According to LDA, Ta4Ti5 (I4/mmm) (remark: doubtful: it includes the strain energy of another functional's geometry) has an energy of formation of 0.10 eV/atom.

At the vdW-DF3-opt2 level, Sr4PdCuZn2 (P-6) (remark: doubtful) shows a density of states within about 0.4 eV of the Fermi level of 0.711 states/eV per atom.